DFT results

a regular Si-O bond near the interface of amorphous HfO2 on amorphous SiO2, 1.3 Å into the amorphous SiO2 from interface 1, total charge 0, reaction: among the atoms of Si-O + HCl, a step that breaks Cl-H and forms O-H and Si-Cl by r2SCAN + harmonic transition-state theory (remark: one path at one site in one model; a more direct path may be much lower; more than one step, with one saddle converged; only H's modes are counted, with one too many at the saddle; no tunnelling; not checked against measurements) -> forward H/D kinetic isotope effect at 125 °C 1.2, forward H/D kinetic isotope effect at 400 °C 1.1
threefold-coordinated Ga with a dangling bond, bonded to two As and one O, near the interface of Al₂O₃ on the cation-terminated In₀.₅Ga₀.₅As(001) surface, 0.5 Å into the In0.5Ga0.5As from interface 1, the upper cation-terminated (001) face of In0.5Ga0.5As against Al2O3, total charge 0, reaction: Ga-H → bare Ga + H on a nearby anion by r2SCAN + harmonic transition-state theory (remark: one path at one site in one model; only H's modes are counted; no tunnelling; not checked against measurements) -> forward H/D kinetic isotope effect at 125 °C 2.0, forward H/D kinetic isotope effect at 400 °C 1.7, hydrogen/deuterium rate ratio of the back reaction at 125 °C 4.0, hydrogen/deuterium rate ratio of the back reaction at 400 °C 2.4